Calculated properties

| compound | symmetry | system | theory | remark | result |
|---|---|---|---|---|---|
| OH⁻-induced splitting of Si(OH)F2-OSiH3 (SiO2 model cluster) at its Si–O bond under aqueous conditions | - | 2 additional explicit H₂O, etchant at 1 mol L⁻¹, associative reaction path | ωB97M-V/SMD//B3LYP-D4 | this method missed its lab check | electronic energy of the reactant complex relative to the separated reactants -109.9 kJ/mol; electronic energy of the first transition state relative to the separated reactants (Si-O forms and 2 H transfers) -56.4 kJ/mol; electronic energy of the intermediate relative to the separated reactants (adduct) -144.3 kJ/mol; electronic energy of the second transition state relative to the separated reactants (Si-O breaks) -80.6 kJ/mol; electronic energy of the product complex relative to the separated reactants -136.3 kJ/mol |
| amorphous indium gallium zinc oxide with an atomic ratio of In:Ga:Zn = 3:2:1 | - | Zn atom (bonded to 4 O; 3.75 Å from the defect) at an O vacancy (charge 0; the missing O was bonded to 1 In, 1 Ga and 1 Zn; nearest metals Zn at 1.6 Å, Ga at 1.6 Å, In at 2.2 Å, Ga at 3.2 Å and Ga at 3.7 Å) | r²SCAN | such values missed their lab check; a learned potential made the glass | quadrupole coupling C_Q of ⁶⁷Zn -18.0 MHz; field-gradient asymmetry η 0.80 |
| aqueous oxidation of the Si-H bond of SiH-H on an edge of a ten-atom cage cut from silicon and capped with H, as on a (100) face (a cluster model of silicon) by peracetic acid with HF | - | microsolvated by 3 additional waters, 1 M etchant with its components preassociated, oxidation in a single step | B3LYP-D4/C-PCM | this method missed its lab check | Gibbs energy rise at 25 °C (between the two points that set ωB97M-V's barrier) 119.4 kJ/mol |
| Si(110) with a monolayer of H (one on each outermost Si atom) | - | etch step (*Si)Si(OH)3 + H2O2(g) → *Si(OH) + Si(OH)4(g) (H2O2 breaking the last Si-Si back bond; once the site has reacted with 2 H2O), A_cell = 1.25 nm² | r2SCAN+rVV10 | not checked against measurements | adsorption energy before reaction (negative if bound) -0.57 eV |
| amine-functionalized monoclinic HfO2(001) bearing 3.8 bridging NH2 and 3.8 bridging OH groups per square nanometer | - | C atom (bonded to 2 C and O) of intact adsorbed hexafluoroacetylacetone (enol), surface coverage 0.95 nm⁻² | r2SCAN+rVV10 | the surface is metastable, as it has a lower form; at best metastable, as a reacted form is lower; a bond of the surface opens | shortest bond length C-C 1.34 Å; longest bond length C-C 1.50 Å; bond length C-O 1.34 Å; height above the adsorbate-free surface's top heavy atom 2.9 Å |
| H2O2* → 2 OH* on O-precovered Ir(111) (9.7 O/nm²) | - | slab cell with a surface area of 1.03 nm² | rev-vdW-DF2 | this method missed its lab check on clean surfaces' barriers; the layer rearranges into a higher form than its reference, and a lower one may exist; a structure isn't fully relaxed; the search may have missed a lower arrangement of the layer | activation barrier from the adsorbed reactant 0.21 eV; reverse activation barrier from the separately adsorbed products 1.88 eV |
| copper (Cu) | Fm-3m, No. 225 | random distribution of Co on the Cu sublattice, c = 2.9/100 per lattice site, FM starting guess | GGA-PBEsol | a cell was relaxed with other moments than it ended with | mean size of an atom's magnetic moment 0.03 μB; largest size of an atom's magnetic moment 1.42 μB |
| IGZO (InGaZnO4) | P2/m, No. 10 | Li substitutional on Zn neighboring a Mg substitutional on Zn (Li_Zn–Mg_Zn), Ga and Zn ordered in rows, charge +1, spin 1, about Cs symmetry, nucleus: Ga with 4 O at 1.84 to 1.87 Å, 2.67 Å from the atom with the most spin, mean of 2 alike | r2SCAN on HSE06 geometries | the isotropic part lacks core polarization; in a test radical the isotropic part was over 25% off the all-electron value | isotropic ⁶⁹Ga hyperfine coupling a -18.3 MHz; axial ⁶⁹Ga hyperfine coupling b (A∥ = a + 2b) 0.26 MHz |
| reaction Mo((CH3)3CN)2Cl2* → Mo((CH3)3CN)2Cl* + Cl* on Mo(110) precovered with 2.3 (CH3)3CN per nm² | - | slab cell with a surface area of 1.75 nm² | rev-vdW-DF2 | the saddle has no imaginary mode on a rigid slab | Mo-Cl distance in the transition state (breaking bond) 3.52 Å; net Bader charge on the adsorbate in the transition state -1.83 e; zero-point correction to the forward barrier 0.00 eV |
| IrSi | Pnma | Pd on Ir's site | PBEsol on r2SCAN geometries | not checked against measurements | solution energy (against bulk Pd and bulk Ir) -0.17 eV |
| bare (-111) surface of monoclinic ZrO2 | - | etch step *OH + *OH → *O + H2O(g) (H2O forming from OH and a neighbouring OH; once the site has reacted with 2 HF), 1.33 nm² slab cell | r2SCAN+rVV10 | - | O-H distance at the transition state (a bond that the reaction forms) 1.18 Å; O-H distance at the transition state (a bond that the reaction breaks) 1.31 Å; O-Zr distance at the transition state (a bond that the reaction breaks, shorter of two) 2.24 Å; O-Zr distance at the transition state (a bond that the reaction breaks, longer of two) 2.69 Å; lower bound on the transition state's imaginary frequency 1022 cm-1 |
| O diffusion from a deeper to a shallower site at Ni/Si-terminated NiSi(010) | - | axes b < a < c, outward move of the weakest-bound O from an adlayer of 5.2 atoms/nm² (3 per cell), from its most stable site no more than 2.15 Å below the surface to the most stable surface site, other O atoms left on the surface | r2SCAN+rVV10 on rescaled rev-vdW-DF2 geometries | not checked against measurements; a whole plane shifted sideways, so it may depend on the slab's size; metastable, as a structure with a displaced host atom lies lower; a lower route may have been missed | overall barrier (without zero-point energy) 0.39 eV |
| amorphous HfO2 on monolayer WS2 | - | O atom (bonded to 3 Hf at 2.09 to 2.18 Å; 1.1 Å from the defect's centre; 1.9 Å into the amorphous HfO2 from the interface) at an O vacancy (charge +2; 1.1 Å into the amorphous HfO2 from the interface) in a stack | HSE06 on HSE06+D3(BJ) geometries | one small model of the interface; atoms move off their sites; the defect has rebonded away from its first site | intrinsic-atomic-orbital (IAO) charge of O (ground state) -0.80 e |
| amorphous indium gallium zinc oxide with an atomic ratio of In:Ga:Zn = 4:1:1 | - | O atom (bonded to 2 In, 1 Ga and 1 Zn at 1.84 to 2.19 Å), non-defective cell, melt-quench realization 5 | r²SCAN | such values missed their lab check; a learned potential made the glass; the sign means little, as η is near 1 | quadrupole coupling C_Q of ¹⁷O -2.46 MHz; field-gradient asymmetry η 0.95 |
| the reaction SiH3Cl* → SiH3* + Cl* on Si-terminated HfSi(210) (axes b < c < a) | - | - | harmonic transition-state theory on RPBE//rev-vdW-DF2 | it probably has a faster way to split | log10 of the forward rate constant in s⁻¹ (200 °C) 12.4; log10 of the forward rate constant in s⁻¹ (300 °C) 12.5; log10 of the forward rate constant in s⁻¹ (400 °C) 12.5; log10 of the backward rate constant in s⁻¹ (300 °C, per site at unit coverages) 7.4; log10 of the reaction probability per collision from the gas (300 °C) 0.0 |
| clean W(110) surface | - | band of the W-O stretch of O bonded to Mo and three W (mixed with the Mo-O stretch of O bonded to Mo and three W; the 2nd highest in wavenumber of 3 such; 2 modes per cell) at the reacting site after the step MoO2Cl* → MoO2* + Cl* (earlier: MoO2Cl2 dissociates at its bond to Cl), 1.1 nm² per periodic cell | GGA-PBEsol | not checked against measurements; other bonds also changed, which the equation doesn't show; the product may have lower forms | infrared intensity (per cell, field normal to the surface) 0.7 km/mol |
| layer of SiO2 on top of Si3N4 | - | N atom (bonded to 3 Si at 1.73 to 1.85 Å; 2.6 Å from the defect's centre; 1.1 Å into the amorphous Si3N4 from the interface) at an O vacancy (charge 0; 0.4 Å into the amorphous SiO2 from the interface) in a stack | PBEsol ΔSCF on HSE06 geometries | atoms' shifts narrowly missed their lab check; one small model of the interface | core-level N 1s binding-energy shift (relative to the same atom without the defect) -0.05 eV; initial-state part of the N 1s shift (relative to the same atom without the defect) 0.19 eV; final-state (screening) part of the N 1s shift (relative to the same atom without the defect) -0.24 eV |
| Al3GaP4 | P-43m, No. 215 | Ru interstitial defect (Ru_i), chemically ordered alloy | r2SCAN with HSE06 band edges | a lower state may be missing; such peaks were too low in GaN | emission peak if radiative (hole capture at charge 0) 1.11 eV |
| amorphous oxide of In and Zn in the atomic ratio 1:1 | - | O atom (bonded to 1 In and 3 Zn; 3.08 Å from the defect) at interstitial H (charge -1; as a hydroxyl; nearest metals In at 2.6 Å, Zn at 2.6 Å, In at 2.6 Å, In at 2.9 Å and Zn at 2.9 Å) | LAK on r2SCAN geometries | such values missed their lab check; a learned potential made the glass; metals trap two of the electrons, and in HSE06 such forms are almost never as stable as charge +1; includes a lasting rearrangement of the glass | quadrupole coupling C_Q of ¹⁷O 2.25 MHz |
| gas-phase dissociative ionization e⁻ + Nb(NtBu)Cl → Nb(NtBu) + Cl⁺ + 2 e⁻ | - | - | CCSD(T)//ωB97X-D3(BJ) | not checked against measurements; some of this molecule's thresholds have a large triples correction | thermochemical threshold energy at 0 K 17.64 eV |
| amorphous oxide of In and Zn in the atomic ratio 2:1 | - | O atom (bonded to 3 In and 1 Zn at 1.89 to 2.33 Å), non-defective cell, melt-quench realization 3 | HSE06 on r2SCAN geometries | such values missed their lab check; a learned potential made the glass | quadrupole coupling C_Q of ¹⁷O 1.51 MHz |
| ScAl7N8 | Cm | Nb on Al's site, an ordered alloy, on the 2a site with 4 N neighbours at a mean 1.91 Å | HSE | - | zero phonon line (hole capture at charge +1) 2.83 eV; relaxation energy (hole capture at charge +1) 0.77 eV; mean phonon energy (hole capture at charge +1) 90 meV; lower bound on the Huang Rhys factor (hole capture at charge +1) 8.6; classical barrier to nonradiative capture (hole capture at charge +1) 1.39 eV; emission peak if radiative (hole capture at charge +1) 2.06 eV |
| amorphous oxide of Ga and Zn in the atomic ratio 2:1 | - | O atom (bonded to 2 Ga and 1 Zn at 1.82 to 1.94 Å) (the higher in coupling of 2 such), non-defective cell, melt-quench realization 3 | HSE06 on r2SCAN geometries | such values missed their lab check; a learned potential made the glass | quadrupole coupling C_Q of ¹⁷O 5.97 MHz |
| first saddle point on the reaction path for Si–Ge bond rupture by HF in water-solvated Si(GeH3)(OH)2-GeH3 (cluster model for SiGe) | - | 2 further explicit waters, etchant at 1 mol/L, associative path; at this point: Si-F forms and 2 H transfers | B3LYP-D4/C-PCM | - | Si-Ge distance (bond to the leaving group) 2.398 Å; magnitude of the imaginary frequency 463 cm-1; Si-F distance (forming bond) 1.890 Å; angle between the forming bond and the bond to the leaving group 84 degrees |
| HZO (HfZrO4) | Pc, No. 7 | Sb substitutional on Hf (Sb_Hf), spin magnetic moments of 0 and 1 μB in charge states -3 and -4, respectively, metastable in charge state -4 | DD-r2SCAN | one charge is never the lowest (negative U); the same atoms are lower as another defect; such values missed their lab check | relaxation energy (charge -3, from the geometry of charge -4) 1.61 eV; Huang Rhys factor (charge -3, from the geometry of charge -4) 52; effective phonon energy (charge -3, along the -3/-4 configuration coordinate) 27 meV; effective phonon energy (charge -4, along the -3/-4 configuration coordinate) 26 meV |
| gas-phase reaction of MoO2I2 with CH3CH(CH3)OH giving MoO2(CH3CH(CH3)O)I and HI | - | - | PW6B95-D3(BJ)//ωB97X-D3(BJ) | the same calculation in ωB97M-V missed its lab check on transition metals' reaction enthalpies | reaction enthalpy at 298 K 1.7 kJ/mol |
| reaction Ru(acac)2(CO)2* + O* → Ru(acac)(CO)2* + CH3C(O)2CHC(CH3)O* on Ru(10-15) | - | acac: acetylacetonate | rev-vdW-DF2 | this method missed its lab check; the barrier may be far too high, as the path may not begin at the reactant's lowest pose; DFT didn't follow the whole path | activation barrier from the separately adsorbed reactants 1.64 eV |
| SiO2 in a low-density amorphous state | - | one NO molecule, at one cell's bottleneck, in a ring of 9 Si and 9 O atoms, centred 2.59 Å from the nearest atom of the undisturbed glass, closest contact O to O 2.72 Å | r2SCAN on r2SCAN+rVV10 geometries | not checked against measurements; the glass is a bond-switching model; the search can miss sites where the gas takes an electron or reacts | barrier to permeation (highest point of the easiest path through the glass, relative to the free gas) 0.06 eV; barrier to diffusion (highest point of the easiest path through the glass, relative to the lowest site) 0.17 eV |
| vapor-phase conversion of MoO2Br2 and GeH3 into MoO2Br and GeH3Br by an abstraction mechanism | - | - | r2SCAN-D4//ωB97X-D3(BJ) | the same calculation in ωB97M-V missed its lab check on transition metals' reaction enthalpies | reaction enthalpy at 298 K 23.6 kJ/mol |
| β-Si3N4 | P63/m | Mg on Si's site next to interstitial O, charge -1, spin 1/2, about Cs symmetry, nucleus: Mg with 4 N at 1.91 to 2.22 Å and 1 O at 2.25 Å, part of the defect, 2.25 Å from the atom with the most spin | HSE | - | quadrupole coupling eQVzz/h of ²⁵Mg 26.8 MHz; field-gradient asymmetry η 0.12; net spin on the atom (in its Voronoi cell) 0.008 electrons; net s spin on the atom (in its PAW sphere) -0.001 electrons; net p spin on the atom (in its PAW sphere) -0.002 electrons; net d spin on the atom (in its PAW sphere) 0.002 electrons |
| amorphous oxide of Ga and Zn in the atomic ratio 1:2 | - | O atom (neighbours Ga at 1.83 Å (which has 4 O), Zn at 1.91 Å (4 O), Zn at 1.95 Å (4 O); 3.77 Å from the defect) at an O vacancy holding one H (charge -1; as H on metal; the missing O was bonded to 4 Zn; nearest metals Zn at 1.8 Å, Zn at 1.8 Å, Zn at 2.0 Å, Zn at 2.2 Å and Ga at 3.1 Å) | LAK on r2SCAN geometries | such values missed their lab check; a learned potential made the glass; it may ionize in a larger cell; metals trap two of the electrons, and in HSE06 such forms are almost never as stable as charge +1 | quadrupole coupling C_Q of ¹⁷O 3.90 MHz; field-gradient asymmetry η 0.86 |
| dissociative electron attachment to gas-phase Fe(C6H6)(C4H6) producing Fe(C4H6)⁻ and C6H6 | - | ligand: butadiene | B2GP-PLYP-D3(BJ)//ωB97X-D3(BJ) | not checked against measurements; the double hybrid and the other functionals disagree; a ground state's spin is unsure | thermochemical threshold energy at 0 K 2.95 eV |